First-principles data

We ran r²SCAN+rVV10 on PbGdCuSe3 [Cmcm] and found that its largest sphere-integrated spin magnetisation is 6.98 Bohr magnetons, its splitting between spin-up and spin-down bands averaged over the top 1 eV of filled states is 0.010 eV, its mean spin-splitting energy over the first 1 eV of the unoccupied bands is 0.015 eV and its energy by which the best altermagnetic configuration is favored over the best non-altermagnetic one is 0.0 meV per magnetic atom.